First-principles data

| formula | case | functional | remark | electronic energy of the quartet relative to the doublet [eV] |
|---|---|---|---|---|
| gaseous MoOCl(OiPr)⁻ | doublet, anion of: chloro(isopropoxo)oxomolybdenum | B2GP-PLYP-D3(BJ)//ωB97X-D3(BJ) | - | 0.37 |
| gaseous RhO(OH)⁺ | doublet, cation of: hydroxooxorhodium | ωB97M-V//ωB97X-D3(BJ) | - | 0.42 |
| gaseous RuF3Cl⁺ | doublet, cation of: chlorotrifluororuthenium | PBE0-D3(BJ)//ωB97X-D3(BJ) | a ground state's spin is unsure | 0.08 |
| gaseous PtO⁻ | doublet, anion of: platinum monoxide | ωB97M-V//ωB97X-D3(BJ) | - | 0.32 |
| gaseous WOI2⁻ | doublet, anion of: diiodooxotungsten | r2SCAN-D4//ωB97X-D3(BJ) | - | 0.19 |
| gaseous Rh(Me-amd)⁺ | doublet, cation of: (N,N'-dimethylacetamidinato)rhodium | r2SCAN-D4//ωB97X-D3(BJ) | - | 0.41 |
| gaseous ZrClI⁻ | doublet, anion of: chloroiodozirconium | ωB97M-V//ωB97X-D3(BJ) | a ground state's spin is unsure | 0.29 |
| gaseous MoCp2Cl2⁻ | doublet, in loosely held pieces, anion of: dichlorobis(cyclopentadienyl)molybdenum | r2SCAN-D4//ωB97X-D3(BJ) | - | 0.14 |
| gaseous Mo(cod)(CO)⁻ | doublet, anion of: carbonyl(1,5-cyclooctadiene)molybdenum | ωB97M-V//ωB97X-D3(BJ) | - | 0.40 |
| gaseous NiH(acac)⁺ | doublet, cation of: (acetylacetonato)hydridonickel | B2GP-PLYP-D3(BJ)//ωB97X-D3(BJ) | spin-contaminated | 0.05 |
| gaseous Mo(CO)2(NH3)⁻ | doublet, anion of: amminedicarbonylmolybdenum | B2GP-PLYP-D3(BJ)//ωB97X-D3(BJ) | - | 0.43 |
| gaseous Ru(OMe)2⁺ | doublet, cation of: dimethoxoruthenium | ωB97M-V//ωB97X-D3(BJ) | a ground state's spin is unsure | 0.22 |
| gaseous Ir(O)H⁻ | doublet, anion of: hydridooxoiridium | r2SCAN-D4//ωB97X-D3(BJ) | - | 0.53 |
| gaseous Ru(MeCp)(NH2)⁻ | doublet, anion of: amido(methylcyclopentadienyl)ruthenium | PBE0-D3(BJ)//ωB97X-D3(BJ) | - | 0.60 |
| gaseous MoCp(NH2)⁻ | doublet, anion of: amido(cyclopentadienyl)molybdenum | B2GP-PLYP-D3(BJ)//ωB97X-D3(BJ) | spin-contaminated; an electronic state is unsure | 0.06 |
| gaseous FeI2(CO)3⁺ | doublet, rearranged, cation of: tricarbonyldiiodoiron | ωB97M-V//ωB97X-D3(BJ) | the quartet is spin-contaminated, so the true gap may differ much; a ground state's spin is unsure; spin-contaminated; lacks the spin-orbit correction | -0.06 |
| gaseous Rh(OMe)2 | name: dimethoxorhodium | B2GP-PLYP-D3(BJ)//ωB97X-D3(BJ) | - | 0.11 |
| gaseous IrOI⁺ | doublet, cation of: iodooxoiridium | B2GP-PLYP-D3(BJ)//ωB97X-D3(BJ) | a ground state's spin is unsure | 0.05 |
| gaseous IrCl3(NH2) | name: amidotrichloroiridium | r2SCAN-D4//ωB97X-D3(BJ) | - | 0.03 |
| gaseous CrBr4⁺ | doublet, cation of: chromium tetrabromide | ωB97M-V//ωB97X-D3(BJ) | a ground state's spin is unsure | 0.04 |
| gaseous MoOCl(OMe)⁻ | doublet, anion of: chloro(methoxo)oxomolybdenum | ωB97M-V//ωB97X-D3(BJ) | - | 0.33 |
| gaseous Ta(SH)2 | name: bis(sulfanyl)tantalum | PBE0-D3(BJ)//ωB97X-D3(BJ) | a ground state's spin is unsure | -0.07 |
| gaseous FeCpCl(CO)2⁻ | doublet, anion of: dicarbonylchloro(cyclopentadienyl)iron | ωB97M-V//ωB97X-D3(BJ) | - | 0.22 |
| gaseous RuO2⁺ | doublet, cation of: ruthenium dioxide | r2SCAN-D4//ωB97X-D3(BJ) | - | 0.34 |